Simulation summary

Q: What does LC-ωPBE-D3(BJ)/SMD//B3LYP-D4 give for the aqueous cleavage of the Ge-Si bond of Ge(GeH3)(SiH3)(OH)-SiH3 (a cluster model of SiGe) by HF (3 further explicit waters, etchant at 1 mol/L, direct path with no adduct) (remark: this method missed its lab check)?
A: The Gibbs energy of the reactant complex relative to the separated reactants (25 °C) is 15.7 kJ/mol, the Gibbs energy of the transition state relative to the separated reactants (Ge-F forms, Ge-Si breaks and 2 H transfers, 25 °C) is 165.2 kJ/mol and the Gibbs energy of the product complex relative to the separated reactants (25 °C) is -1.4 kJ/mol.